AcSb (Fm$\bar{3}$m) was studied in r²SCAN+rVV10, where its compression modulus equals 54 GPa.
Within r²SCAN, Ni$_{9}$Mn$_{2}$Li (P4/mmm) is found to have a compression modulus of 173 GPa.
SnAgK (I4/mmm) was studied in r²SCAN+rVV10, where its compression modulus equals 27 GPa.
Within r²SCAN, RhFe$_{3}$ (P4/mmm) is found to have a compression modulus of 202 GPa.
Within r²SCAN+rVV10, Ba3Sr4O7 (Immm) is found to have a compression modulus of 86 GPa.
Within r²SCAN, LaScGe3 (P63/mmc) is found to have a compression modulus of 80 GPa.
Within r²SCAN, OsScB$_{2}$ (Pnma) is found to have a compression modulus of 240 GPa.
Within r²SCAN, Ru$_{5}$Ta (P$\bar{6}$2m) is found to have a compression modulus of 307 GPa.
Within r²SCAN+rVV10, Ti2CN (R-3m) is found to have a compression modulus of 285 GPa.
SrCa3Ni4(SO4)8 (C2) was studied in GGA-PBEsol, where its compression modulus equals 62 GPa.
Within r²SCAN, orthorhombic triiron boride is found to have a compression modulus of 210 GPa.
Au$_{3}$PbO$_{6}$ (R$\bar{3}$) was studied in r²SCAN, where its compression modulus equals 71 GPa.
Pd$_{9}$Ta$_{2}$Zr (I4/mmm) was studied in r²SCAN, where its compression modulus equals 211 GPa.
Within r²SCAN+U, W$_{12}$RhSc$_{11}$O$_{48}$ (P2/m) is found to have a compression modulus of 221 GPa.
Within r²SCAN+rVV10, KBaPSe4 (Pnma) is found to have a compression modulus of 20 GPa.
Within r²SCAN+rVV10, Y$_{5}$Se$_{2}$S$_{5}$ (C2/m) is found to have a compression modulus of 79 GPa.